| crystal | space group | case | expt. | functional | remark | formation energy [eV/atom] |
|---|---|---|---|---|---|---|
| Pt-Cu-Al compound PtCuAl | P3m1 | - | - | PET-OMat-S (machine-learned potential) | - | -0.36 |
| Ge<sub>2</sub>In<sub>2</sub>O<sub>5</sub> | P-3m1 | - | - | LDA | - | -1.24 |
| Li<sub>18</sub>Pb<sub>5</sub>Si<sub>3</sub> (lithium lead silicide) | P3m1 | - | - | PBE | - | -0.25 |
| Sr2HfTaO6 | P4/mmm | - | - | PBE | - | -3.11 |
| B2 AlCo | - | - | formation enthalpy = -26.4 kcal/mol (CsCl type) | LDA | - | -0.69 |
| ClCsILi | R3m | - | - | PET-OMAD-S (machine-learned potential) | - | -1.61 |
| Hf<sub>3</sub>S<sub>4</sub>Se<sub>2</sub> | P-3m1 | ordered P-3m1 structure with 17% unlike-atom pairs | - | PET-MAD-S 1.6+D3(BJ) (machine-learned potential) | - | -1.78 |
| VW<sub>2</sub>N<sub>3</sub> (vanadium tungsten nitride) | P-6m2 | - | - | PBEsol | - | -0.68 |
| Cr<sub>2</sub>AlNbTe<sub>6</sub> (chromium aluminum niobium telluride) | R3 | - | - | PET-OMat-S (machine-learned potential) | - | -0.27 |
| GeO<sub>3</sub>Pb | R3c | - | - | SevenNet-l3i5 (machine-learned potential) | - | -1.31 |
| LuAlO3 | R-3c | - | - | MACE-MPA-0 (machine-learned potential) | - | -3.47 |
| AuCuSn2 | P-6m2 | - | - | PBE | - | -0.12 |
| Sr-Co-In compound Sr<sub>2</sub>CoIn<sub>3</sub> | P6<sub>3</sub>/mmc | - | - | PBE | - | -0.20 |
| ZnSnO<sub>2</sub> (zinc tin oxide) | Pm | - | - | LDA | doubtful: it includes the strain energy of another functional's geometry | -1.32 |
| Nb-W compound NbW | Pm-3m | - | - | PBE | - | -0.04 |
| ordered In<sub>0.875</sub>Al<sub>0.125</sub>As | P-42m | - | - | PBE | - | -0.27 |
| Co-Ni compound Co<sub>2</sub>Ni | Cm | - | - | LDA | doubtful: it includes the strain energy of another functional's geometry | 0.02 |
| KRbCu<sub>2</sub>F<sub>6</sub> (potassium rubidium copper fluoride) | Fm-3m | - | - | PBEsol | - | -2.10 |
| GeSb<sub>2</sub>SeTe<sub>3</sub> | Imm2 | - | - | LDA | doubtful: it includes the strain energy of another functional's geometry | -0.03 |
| MgMn<sub>2</sub>O<sub>4</sub> (magnesium manganese oxide) | I4<sub>1</sub>/a | - | - | r2SCAN | not the ground state | -2.38 |
| Al<sub>2</sub>As<sub>2</sub>In<sub>2</sub>PSb | P1 | ordered P1 structure with 67% unlike-atom pairs | - | LAK | doubtful: it includes the strain energy of another functional's geometry | -0.44 |
| IrPdGe | P4/nmm | - | - | SevenNet-0 (machine-learned potential) | - | -0.37 |
| Gd-Ir-Ga compound Gd<sub>2</sub>Ir<sub>3</sub>Ga<sub>9</sub> | Cmcm | - | - | PBE+U | - | -0.65 |
| HfLaNaO<sub>6</sub>Ti | F-43m | - | - | r2SCAN | - | -3.43 |